Calculated properties

With WC, we obtain for KRb₃Pd₆Te₈ (C2) (remark: doubtful: it includes the strain energy of another functional's geometry) an energy of mixing from Rb2Pd3Te4 and K2Pd3Te4 in the Fddd structure of 0.693 meV/atom.